Calculated properties

Task: estimate the DFT-r2SCAN result for vacancy-assisted Ge migration in Ti<sub>2</sub>N in P4<sub>2</sub>/mnm (on the Ti sublattice, in a pair with one Ti vacancy).
Answer: m_Ge, lowest-energy state 0.0 μ_B, defect-induced volume change upon relaxation, lowest-energy state 0.1 Å3, nearest germanium-titanium separation in the lowest-energy state 2.47 Å and nearest germanium-nitrogen separation in the lowest-energy state 2.97 Å